V_O defect in the interface region of a-HfO2 on a-SiO2, interface model 2, 5.4 Å into the amorphous HfO2 from interface 1, total charge 0, reaction: among the atoms of the O vacancy + H2, a step that breaks Hf-H, Hf-H, Hf-H and Hf-O and forms Hf-H, Hf-H, Hf-O, Hf-H and Hf-O; r²SCAN + transition-state theory with a kT/h prefactor (remark: one path at one site in one model; a more direct path may be much lower; not checked against measurements); decadic logarithm of the forward rate constant in 1/s, corrected for zero-point energy, at 125 °C -1.6; decadic logarithm of the forward rate constant in 1/s, corrected for zero-point energy, at 400 °C 4.6; common logarithm of the zero-point-corrected back-reaction rate in s⁻¹ at 125 °C -1.6; common logarithm of the zero-point-corrected back-reaction rate in s⁻¹ at 400 °C 4.5
regular Ge-Ge bond site near the interface in model 2 of the GeO2/Ge(001) stack, 0.0 Å into the Ge from interface 1, total charge 0, reaction: Ge-Ge + H2 → Ge-H + H-Ge; r²SCAN + transition-state theory with a kT/h prefactor (remark: one path at one site in one model; not checked against measurements); decadic logarithm of the forward rate constant in 1/s, corrected for zero-point energy, at 125 °C -13.4; decadic logarithm of the forward rate constant in 1/s, corrected for zero-point energy, at 400 °C -2.4; common logarithm of the zero-point-corrected back-reaction rate in s⁻¹ at 125 °C -6.3; common logarithm of the zero-point-corrected back-reaction rate in s⁻¹ at 400 °C 1.8